Simulation summary

Q: What does DFT-r2SCAN give for N_O-H complex near the a-HfO<sub>2</sub>/a-In<sub>3</sub>GaZn<sub>2</sub>O<sub>8</sub> interface (d<sub>int</sub> = 6.4 Å (in a-In<sub>3</sub>GaZn<sub>2</sub>O<sub>8</sub>, from interface #1)) (remark: one site in one model; a metastable level in HSE06; the glass itself may hold the carrier; the passivant doesn't stay bonded at the defect; the same calculation in HSE06 missed its lab check)?
A: The defect level (+1/0) above E<sub>V</sub> of a-In<sub>3</sub>GaZn<sub>2</sub>O<sub>8</sub> is 0.08 eV.

Q: What does DFT-r2SCAN give for an O vacancy near the interface of amorphous Al2O3 on amorphous In3GaZn2O8 (2.8 Å into the amorphous In3GaZn2O8 from interface 2, at a site bonded to 1 Ga + 1 In + 1 Zn) (remark: one site in one model; one charge is only metastable; the glass itself may hold the carrier; includes a wider rearrangement of the stack; not converged with the cell's size; the same calculation in HSE06 missed its lab check)?
A: The defect level (+1/0) above E<sub>V</sub> of a-In<sub>3</sub>GaZn<sub>2</sub>O<sub>8</sub> is 1.30 eV.